{"formula": "amorphous MoN with one Mo atom replaced by Na", "case": "site-averaged", "xc": "r2SCAN meta-GGA", "remark": "not checked against measurements; a learned potential made the glass; other atoms move most in some hops; some hops don't start from their lowest state; some hops end in hardly any well; only 2 sites gave a value; sites were chosen for an easy hop of the host's atom", "barrier to hop into a neighbouring Mo vacancy [eV]": 0.34}